Computed values

amorphous HfO2 with 6.7 OH per nm², reaction C6H15Si* + H2O → C6H16OSi + H* at a full inhibitor layer of butyl(dimethylamino)dimethylsilane (bound by SiMe2(nBu)(NMe2) + H* → SiC6H15* + C2H7N; 2.5 per nm²), 1.19 nm² cell by rev-vdW-DF2//r²SCAN+rVV10 (remark: r2SCAN+rVV10 missed its lab check on layers' densities and losses; one patch of a glass that a learned potential made; other bonds change too) => ΔE_rxn (separated reactants → separated products) 0.88 eV, by-product desorption energy 1.02 eV
clean TiN(100), reaction [I]* + Ru(EtCp)2 → EtCp* + [I]Ru(EtCp) (Ru(EtCp)2 = bis(ethylcyclopentadienyl)ruthenium) at a full inhibitor layer of iodoethane (bound by EtI → C2H5* + I*; 1.7 per nm²), in-plane cell area 1.78 nm² by optB88-vdW//r²SCAN+rVV10 (remark: not checked against measurements) => ΔE_rxn (separated reactants → separated products) 1.80 eV